crystal; symmetry; system; theory; result
BaPdCdGa; R3m; -1% axial strain in the [0001] direction; HSE06; "density of states within about 0.2 eV of the Fermi level 0.487 states/eV per atom; mean Fermi velocity 6.039 10⁵ m/s; energy relative to the unstrained cell 0.433 meV/atom; uniaxial stress, positive in tension -0.531 GPa"
LiLaAg2; R-3m; -; HSE06; bulk modulus 46 GPa